Sc segregated to a substitutional site at the Σ5 (310)[001] STGB in fcc Cu (boundary area 0.20 nm² per scandium atom, laterally clamped tension normal to the boundary at 0 K, bicrystal with 40 sites, least width 3.6 Å, boundary spacing 12 Å, clean bicrystal length as gauge length, tension counted positive) was studied in RPBE (remark: not fully relaxed), where its axial stress at an applied strain of 23.25% equals 10.6 GPa and its axial stress at an applied strain of 24% equals 9.9 GPa.